DFT results

Compound  Symmetry  Case  Method  Remark  Result
ordered In0.5Ga0.5S  C2/c  -  GW (G0W0 from r²SCAN)  -  calculated band-gap energy 1.0 eV
AgGa5S4Se4  P-42m  -  r²SCAN  -  orientationally averaged effective hole mass (harmonic average) 0.816 m_e; max. Γ phonon freq. (computed cell) 360.9 cm-1
Rb2KTlI4  P2/m  ε_[100] = +1.2%, uniaxial  HSE  -  calculated band-gap energy 4.3 eV
Rb3KI8  Cm  -  HSE  doubtful  electron effective mass 0.28 m_e
PbLaS2F  P4/nmm  on the lattice of BaLaS2F  HSE  -  calculated band-gap energy 1.1 eV
Ga4Al3P3Sb4  R3m  sheared by +4.5% between the [0001] and [1-100] axes  HISS  -  calculated minimum vertical band gap 0.487 eV; strain-induced change in total energy 6.422 meV atom⁻¹; σ_shear 1.859 GPa
ScCuSTe  C2/m  -  N12  -  atomic volume 21 Å³/atom
Al3GaInN5  Imm2  using the Sc3GaInN5 cell parameters  GGA-PBEsol  -  softest optical mode frequency at q = 0 (negative if unstable) -219.9 cm-1; ⟨ε∞⟩ 8.168; long-wavelength refractive index n∞ averaged over polarisation directions 2.858
Cu2PbSTeSe  P21  -  GGA-PBEsol  -  Debye temperature from elastic constants 123.5 K
HfFe5  Cmmm  -  LDA  -  mean density of states in a window of roughly ±0.2 eV centred on EF 0.676 states/eV per atom; spin polarization ratio near the Fermi energy -10.95 %; maximum site-projected spin moment 2.227 Bohr magnetons
lithium metastannate (Li2SnO3)  Cmmm  -  GGA-PBEsol  doubtful  orientationally averaged effective hole mass (harmonic average) 1.411 m_e
IrPtAl2  Pmmm  -  r²SCAN+SOC  -  enthalpy of formation -1.0 eV per atom
Pd6In3Tl2Ga  Cmmm  -  HSE  -  enthalpy of formation -0.6 eV per atom
ScCuNiSn  F-43m  -  WC  -  atomic volume 15 Å³/atom
Sr3PbO4  Amm2  -  HSE  -  calculated band-gap energy 2.7 eV
KBrCl2  R-3m  -  PET-MAD-S 1.6 (machine-learned potential)  -  GH 3.60 GPa; Young's modulus (Voigt–Reuss–Hill average) 9.97 GPa; elastic tensor component C11 19.43 GPa; elastic tensor component C12 14.75 GPa; elastic tensor component C13 7.73 GPa; elastic tensor component C33 32.86 GPa
CaHgCl2  R-3m  -  LDA  doubtful: it relaxed to a cell whose proportions differ from the given one's by over 8%  B0 18 GPa
CsRb2MgI5  Immm  -  GGA-PBEsol  -  enthalpy of formation -1.5 eV per atom
TaAu2  I4/mmm  -  RPA@r²SCAN  -  enthalpy of formation 0.0 eV per atom
KMgPCl6  P312  (10-10) biaxial strain, ε∥ = +3.6%, ε⊥ = 0  SevenNet-0+D3(BJ) (machine-learned potential)  -  strain-induced change in total energy -45.05 meV atom⁻¹; average in-plane stress (tensile positive) 0.164 GPa
HfIr2Zn  Fm-3m  -  GGA-PBEsol  -  mean density of states in a window of roughly ±0.2 eV centred on EF 0.110 states/eV per atom; unscreened plasma energy averaged over polarisation directions 2.493 eV; orientationally averaged ρλ figure of merit 56.58 10⁻¹⁶ Ω m²
Ba2Ga2TaNbO10  P-1  biaxial ε∥ = -1.2%, (001) plane  r²SCAN  -  total (electronic + ionic) dielectric constant 34
BaSr2O3  Immm  -  MACE-MPA-0 (machine-learned potential)  -  GH 47.16 GPa; Young's modulus (Voigt–Reuss–Hill average) 117.7 GPa; Poisson's ratio (Voigt–Reuss–Hill average) 0.248; longitudinal sound speed in the polycrystalline material 5.172 km/s; aggregate shear-wave velocity VS 2.994 km/s; Debye temperature from elastic constants 371.0 K
Ba2Te2SeS  P1  biaxial ε∥ = +1.2%, (001) plane  GGA-PBEsol  without LO-TO splitting  maximum zone-center phonon frequency (no LO-TO splitting) 215 cm-1